Simulation summary

orthorhombic Ir-Cu-Al compound IrCu2Al4 (Cmmm, #65) by HSE06 → ΔHf -0.55 eV atom⁻¹
monoclinic LaWO4 (lanthanum tungsten oxide) (C2/c, #15), +1% equibiaxial strain in (010) by r2SCAN → volume per atom 13.8 Å3/atom
trigonal Sb2SSe2 (P-3m1, #164) by r²SCAN+rVV10 → Voigt–Reuss–Hill shear modulus 17.92 GPa, E_VRH 46.08 GPa, elastic modulus C11 90.03 GPa, elastic modulus C12 28.92 GPa, elastic modulus C13 17.89 GPa
ZrNbO4 (R-3m), +2% uniaxial strain along [0001], other dimensions held by r2SCAN → density of states N(E) averaged over approximately EF ± 0.2 eV 1.080 states/eV per atom, E_strained − E_unstrained 3.780 meV per atom, uniaxial stress σ (positive in tension) 6.114 GPa
orthorhombic Rh-Ag-Cu compound Rh4AgCu (Amm2, #38) by PET-OMat-S (machine-learned potential) → volume per atom 14.4 Å3/atom
orthorhombic IrIn2BiO8 (iridium indium bismuth oxide) (Cmmm, #65), -1.6% equibiaxial strain in (001) by SevenNet-l3i5 (machine-learned potential) → volume per atom 12.9 Å3/atom
trigonal MgPbSnTe3 (magnesium lead tin telluride) (P3m1, #156), uniaxial [0001] strain of +1.5% by rMGGAC (remark: doubtful: the run may have ended in a false, metastable or unconverged electronic or spin state) → theoretical direct gap Eg,dir 1.216 eV
PtTi (P4/mmm) by r2SCAN → density of states N(E) averaged over approximately EF ± 0.4 eV 0.959 states/eV per atom, total energy with respect to the P213 structure -103.0 meV per atom
cubic MgV2Se4 (magnesium vanadium selenide) (Fd-3m, #227) by r2SCAN → ΔHf -1.06 eV atom⁻¹
monoclinic Pb3Mg3S2Se4 (Cm, #8) by r2SCAN → volume per atom 30.3 Å3/atom
orthorhombic ordered Cd0.5Zn0.5Se0.875Te0.125 (Pmm2, #25) by HSE06 → theoretical direct gap Eg,dir 1.664 eV
orthorhombic NdS3 (neodymium sulfide) (Cmcm, #63) by BEEF-vdW → theoretical energy gap 0.00 eV
N-niobium pentoxide (C2/m, #12) by HSE06 → electron effective mass m* 0.66 m₀ [observed: Nb2O5 (α): electron mass = 4 m_e (oxygen-deficient, n-type, Seebeck effect)]
triclinic Ta-V-Au compound Ta3VAu2 (P1, #1) by PBEsol → density of states N(E) averaged over approximately EF ± 0.2 eV 0.725 states/eV per atom
V3Fe (Pm-3n) by AM05 → volume per atom 12.1 Å3/atom
tetragonal Ga5N4P (I-4m2, #119), +1% equibiaxial strain in (001) by GFN1-xTB (tight binding) → volume per atom 14.9 Å3/atom
orthorhombic Nb2MoO8 (niobium molybdenum oxide) (Cmm2, #35), +1% equibiaxial strain in (001) by PBEsol → electron effective mass m* 1.38 m₀
SiGe4 (R-3m), +1% biaxial strain in the (11-20) plane by PBEsol → volume per atom 22.5 Å3/atom
Y2PdMn3Al4 (P-4m2) by PET-OMat-S (machine-learned potential) (remark: doubtful: it relaxed to a cell whose proportions differ from the given one's by over 8%) → incompressibility 64 GPa
hexagonal Ca3Ta2O3S4 (P63, #173) by PBEsol → volume per atom 18.1 Å3/atom
hexagonal CaNbB4 (calcium niobium boride) (P6/mmm, #191) by r2SCAN → volume per atom 10.5 Å3/atom
tetragonal Pd-Au-In compound Pd2AuIn (P4/mmm, #123) by PET-OMat-S (machine-learned potential) → wavenumber of the lowest-lying optical phonon at the Brillouin zone centre (negative if imaginary) 90.86 cm-1
rhombohedral Sc6TeO12 (R-3, #148) by HSE06 → theoretical direct gap Eg,dir 5.533 eV
triclinic Cu2ZnSnS2Se2 (P1, #1) by PBEsol → volume per atom 21.0 Å3/atom